Simulation summary

r²SCAN predicts that Ga₃InAg₄Ca₂ (P4̄m2, #115) has an interband imaginary permittivity ε″ at 0.5 eV of 69, an interband imaginary permittivity ε″ at 0.75 eV of 41, an interband imaginary permittivity ε″ at 1 eV of 23, an interband imaginary permittivity ε″ at 1.25 eV of 17, an interband imaginary permittivity ε″ at 1.5 eV of 17 and an interband imaginary permittivity ε″ at 2 eV of 11.